formula & symmetry & functional & rigidity modulus [GPa] & tensile modulus [GPa] & experimental value \\
\hline
ScNiC2 & Amm2 & PBEsol & 105 & 265 & - \\
Al4Sb3As & P-43m & r2SCAN+rVV10 & 35 & 87 & - \\
C4 Os1 Sc3 & Immm & r2SCAN+rVV10 & 130 & 323 & - \\
YZrPd6 & Fm-3m & r2SCAN & 78 & 201 & - \\
N4 Si3 & P63/m & r2SCAN & 110 & 276 & N4 Si3 (phase not stated): shear modulus = 120 GPa (ceramic, hot-pressed, porosity below 0.1%), Young's modulus = 300 GPa (ceramic, hot pressed) \\
Hg1 Sb3 Zn2 & P21/c & r2SCAN & 25 & 65 & - \\
Co1 Mo1 N2 & P63/mmc & r2SCAN & 134 & 346 & - \\
Al2 O5 Ti1 & P-1 & r2SCAN & 122 & 312 & Al2 O5 Ti1 (Cmcm): Young's modulus = 13 GPa \\
Ba1 Cs1 O20 Rb5 Si8 & Pc & r2SCAN & 18 & 46 & - \\
Cs1 Nd1 S2 & P63/mmc & r2SCAN+rVV10 & 25 & 63 & - \\
Au4 Mg3 Ta3 W2 & P4/mmm & r2SCAN & 52 & 138 & - \\
InTaO3 & R-3 & r2SCAN & 20 & 50 & - \\
Bi1 Cd1 Rh1 & F-43m & r2SCAN+rVV10 & 25 & 68 & - \\
Al7 Ir8 Mg1 & P4/mmm & r2SCAN & 142 & 355 & - \\
C3 V2 W1 & P63/mmc & PBEsol & 263 & 630 & - \\
Co4 Cu1 Ge5 Nb3 Ti2 & Pnma & r2SCAN & 92 & 235 & - \\